Computed values

With DFT (r2SCAN), we obtain for BiHf2KO6 (space group Pmm2) (remark: doubtful) a hole mass (harmonic mean over directions) of 1.701 m_e. With DFT-PBEsol, we obtain for GeSi (space group P-6m2) (-1% uniaxial deformation along [11-20]) an energy relative to the unstrained cell of 1.069 meV/atom and a uniaxial stress, positive in tension of -1.562 GPa. Calculations on MoS5Zr (space group Pm) with DFT (LDA) yield a theoretical band gap of 0.00 eV. Calculations on a sheet of InGaSe2 (-0.8% uniaxial strain in its plane, at right angles to a shortest lattice vector) with DFT-PBE (remark: doubtful) yield an ionization energy of 5.85 eV. With DFT-PBE, we obtain for Ge2SSe3 (space group C2) (+0.8% uniaxial deformation along [001]) (remark: without LO-TO splitting) a highest zone-center phonon frequency of 346 cm-1. With PET-OMAD-S (machine-learned potential), we obtain for MoNb2Si8W (space group Cmm2) a bulk modulus of 182 GPa. Calculations on CuPt-ordered AlAs2Ga (space group R3m) (+3% uniaxial deformation along [0001]) with CHGNet 0.3.0 (machine-learned potential) yield a volume of 23.8 Å³/atom. With DFT (LDA), we obtain for Al3C4Ti3 (space group P3m1) (remark: doubtful: it includes the strain energy of another functional's geometry) a formation energy of -0.27 eV/atom.